Task: estimate the r2SCAN+rVV10 shifted to the HSE06 gap result for RbTlCuCl5 (space group C2/c, monoclinic).
Answer: n∞ 2.63, clamped-ion dielectric permittivity ε(∞) 6.94, real refractive index (589 nm) 1.71, birefringence in the long-wavelength limit 0.421, optical anisotropy Δn (589 nm) 0.668 and direct-transition absorption onset at α = 1 × 10⁴ cm⁻¹ 0.88 eV

Q: What does r2SCAN+rVV10 shifted to the HSE06 gap give for hexahydroborite (Ca[B(OH)4]2·2H2O)?
A: The n∞ is 1.52, the clamped-ion dielectric permittivity ε(∞) is 2.31, the real refractive index (589 nm) is 1.53, the birefringence in the long-wavelength limit is 0.005, the optical anisotropy Δn (589 nm) is 0.005 and the Abbe number (νd) is 90.
In the lab, it shows a refractive index of 1.51 (hexahydroborite, at 589 nm, greatest principal value).

Q: What does r2SCAN shifted to the HSE06 gap give for Na3In2RhO6 (space group C2/m)?
A: The n∞ is 1.99, the clamped-ion dielectric permittivity ε(∞) is 3.97, the real refractive index (589 nm) is 2.05, the birefringence in the long-wavelength limit is 0.145, the optical anisotropy Δn (589 nm) is 0.167 and the Abbe number (νd) is 24.

Task: estimate the r2SCAN+U shifted to the HSE06 gap result for Li4MnNb2WO12 (space group P1, triclinic).
Answer: n∞ 2.32, clamped-ion dielectric permittivity ε(∞) 5.36, real refractive index (589 nm) 2.43, birefringence in the long-wavelength limit 0.055, optical anisotropy Δn (589 nm) 0.070 and Abbe number (νd) 15

Q: What does r2SCAN+rVV10 shifted to the HSE06 gap give for Ba3PtSe2 (space group Immm, orthorhombic)?
A: The n∞ is 2.54, the clamped-ion dielectric permittivity ε(∞) is 6.44, the real refractive index (589 nm) is 2.86, the birefringence in the long-wavelength limit is 0.034, the optical anisotropy Δn (589 nm) is 0.090 and the direct-transition absorption onset at α = 1 × 10⁴ cm⁻¹ is 2.70 eV.

Q: What does r2SCAN shifted to the HSE06 gap give for CuNbO3Cl (space group P-1)?
A: The n∞ is 2.10, the clamped-ion dielectric permittivity ε(∞) is 4.39, the real refractive index (589 nm) is 2.17, the birefringence in the long-wavelength limit is 0.201, the optical anisotropy Δn (589 nm) is 0.216 and the Abbe number (νd) is 17.

Q: What does r2SCAN+rVV10 shifted to the HSE06 gap give for CH8N4O4S (space group P-1)?
A: The n∞ is 1.60, the clamped-ion dielectric permittivity ε(∞) is 2.57, the real refractive index (589 nm) is 1.62, the birefringence in the long-wavelength limit is 0.122, the optical anisotropy Δn (589 nm) is 0.129 and the Abbe number (νd) is 63.

Task: estimate the r2SCAN+U shifted to the HSE06 gap result for MnTi5(PO4)6 (space group P1, triclinic).
Answer: n∞ 1.96, clamped-ion dielectric permittivity ε(∞) 3.86, real refractive index (589 nm) 1.75, birefringence in the long-wavelength limit 0.362, optical anisotropy Δn (589 nm) 0.410 and direct-transition absorption onset at α = 1 × 10⁴ cm⁻¹ 1.38 eV

Task: estimate the r2SCAN shifted to the HSE06 gap result for Pb4CdF10 (space group R-3m, rhombohedral).
Answer: n∞ 1.77, clamped-ion dielectric permittivity ε(∞) 3.12, real refractive index (589 nm) 1.79, birefringence in the long-wavelength limit 0.006, optical anisotropy Δn (589 nm) 0.007 and Abbe number (νd) 39

Task: estimate the r2SCAN+rVV10 shifted to the HSE06 gap result for Ca2YbSbBr3 (space group P4/mmm, tetragonal).
Answer: n∞ 2.23, clamped-ion dielectric permittivity ε(∞) 4.99, real refractive index (589 nm) 2.45, birefringence in the long-wavelength limit 0.149, optical anisotropy Δn (589 nm) 0.276 and direct-transition absorption onset at α = 1 × 10⁴ cm⁻¹ 1.85 eV

Q: What does r2SCAN shifted to the HSE06 gap give for K2AlHF4 (space group P4/mmm, tetragonal)?
A: The n∞ is 1.40, the clamped-ion dielectric permittivity ε(∞) is 1.95, the real refractive index (589 nm) is 1.41, the birefringence in the long-wavelength limit is 0.035, the optical anisotropy Δn (589 nm) is 0.037 and the Abbe number (νd) is 84.

Q: What does r2SCAN+U shifted to the HSE06 gap give for Ca2Fe(BO3)2 (space group P-1, triclinic)?
A: The n∞ is 1.80, the clamped-ion dielectric permittivity ε(∞) is 3.23, the real refractive index (589 nm) is 1.82, the birefringence in the long-wavelength limit is 0.067, the optical anisotropy Δn (589 nm) is 0.070 and the Abbe number (νd) is 47.

Q: What does r2SCAN shifted to the HSE06 gap give for ScAsO3 (space group C2/c, monoclinic)?
A: The n∞ is 1.98, the clamped-ion dielectric permittivity ε(∞) is 3.93, the real refractive index (589 nm) is 2.03, the birefringence in the long-wavelength limit is 0.111, the optical anisotropy Δn (589 nm) is 0.118 and the Abbe number (νd) is 31.

Task: estimate the r2SCAN shifted to the HSE06 gap result for monoclinic Cu2GeS3 (space group Cc).
Answer: n∞ 3.08, clamped-ion dielectric permittivity ε(∞) 9.46, real refractive index (589 nm) 3.48, birefringence in the long-wavelength limit 0.116, optical anisotropy Δn (589 nm) 0.377 and direct-transition absorption onset at α = 1 × 10⁴ cm⁻¹ 1.25 eV

Q: What does r2SCAN shifted to the HSE06 gap give for AgCuPdF6 (space group P4_2nm, tetragonal)?
A: The n∞ is 4.63, the clamped-ion dielectric permittivity ε(∞) is 21.4, the real refractive index (589 nm) is 1.40, the birefringence in the long-wavelength limit is 1.852, the optical anisotropy Δn (589 nm) is 0.102 and the direct-transition absorption onset at α = 1 × 10⁴ cm⁻¹ is 0.47 eV.

Task: estimate the r2SCAN+U shifted to the HSE06 gap result for BaGaUO5 (space group C2/c, monoclinic).
Answer: n∞ 1.90, clamped-ion dielectric permittivity ε(∞) 3.62, real refractive index (589 nm) 1.94, birefringence in the long-wavelength limit 0.038, optical anisotropy Δn (589 nm) 0.041 and Abbe number (νd) 36

Q: What does r2SCAN shifted to the HSE06 gap give for Rb2KNpO5 (space group Immm)?
A: The n∞ is 1.83, the clamped-ion dielectric permittivity ε(∞) is 3.36, the real refractive index (589 nm) is 1.89, the birefringence in the long-wavelength limit is 0.037, the optical anisotropy Δn (589 nm) is 0.023 and the Abbe number (νd) is 20.

Q: What does r2SCAN shifted to the HSE06 gap give for Li5IrO4 (space group C2/m, monoclinic)?
A: The n∞ is 2.01, the clamped-ion dielectric permittivity ε(∞) is 4.06, the real refractive index (589 nm) is 1.89, the birefringence in the long-wavelength limit is 0.272, the optical anisotropy Δn (589 nm) is 0.215 and the direct-transition absorption onset at α = 1 × 10⁴ cm⁻¹ is 1.89 eV.

Task: estimate the r2SCAN+rVV10 shifted to the HSE06 gap result for CsCdP (space group P4/nmm, tetragonal).
Answer: n∞ 2.79, clamped-ion dielectric permittivity ε(∞) 7.81, real refractive index (589 nm) 3.23, birefringence in the long-wavelength limit 0.204, optical anisotropy Δn (589 nm) 0.349 and direct-transition absorption onset at α = 1 × 10⁴ cm⁻¹ 1.77 eV

Q: What does r2SCAN+rVV10 shifted to the HSE06 gap give for K2YBiTe4 (space group P2/m)?
A: The n∞ is 2.87, the clamped-ion dielectric permittivity ε(∞) is 8.23, the real refractive index (589 nm) is 3.45, the birefringence in the long-wavelength limit is 0.304, the optical anisotropy Δn (589 nm) is 0.691 and the direct-transition absorption onset at α = 1 × 10⁴ cm⁻¹ is 2.29 eV.

Task: estimate the r2SCAN+U shifted to the HSE06 gap result for BiMnF5 (space group C2/c, monoclinic).
Answer: n∞ 1.72, clamped-ion dielectric permittivity ε(∞) 2.97, real refractive index (589 nm) 1.75, birefringence in the long-wavelength limit 0.045, optical anisotropy Δn (589 nm) 0.046 and Abbe number (νd) 40

Q: What does r2SCAN shifted to the HSE06 gap+SOC give for BaSr3Pb2 (space group Pmc2_1, orthorhombic)?
A: The n∞ is 4.24, the clamped-ion dielectric permittivity ε(∞) is 18.0, the real refractive index (589 nm) is 3.10, the birefringence in the long-wavelength limit is 0.296, the optical anisotropy Δn (589 nm) is 0.161 and the direct-transition absorption onset at α = 1 × 10⁴ cm⁻¹ is 0.45 eV.

Task: estimate the r2SCAN+rVV10 shifted to the HSE06 gap result for KLi2PaBr8 (space group C2/m, monoclinic).
Answer: n∞ 1.82, clamped-ion dielectric permittivity ε(∞) 3.30, real refractive index (589 nm) 1.89, birefringence in the long-wavelength limit 0.023, optical anisotropy Δn (589 nm) 0.022 and direct-transition absorption onset at α = 1 × 10⁴ cm⁻¹ 2.93 eV

Q: What does r2SCAN shifted to the HSE06 gap give for Ho4N2S3 (space group C2/m, monoclinic)?
A: The n∞ is 2.40, the clamped-ion dielectric permittivity ε(∞) is 5.78, the real refractive index (589 nm) is 2.54, the birefringence in the long-wavelength limit is 0.050, the optical anisotropy Δn (589 nm) is 0.065 and the direct-transition absorption onset at α = 1 × 10⁴ cm⁻¹ is 3.25 eV.